With r2SCAN meta-GGA, we obtain for trigonal Sn2Ir2Zn (P-3m1) a resistivity times mean free path, ρλ (along c) of 23.52 10⁻¹⁶ Ω m².
With DD-r2SCANH, we obtain for CuPbAsO4 (P-1) (+1.5% biaxial strain in the (001) plane, other dimensions held) a calculated smallest direct gap of 4.208 eV.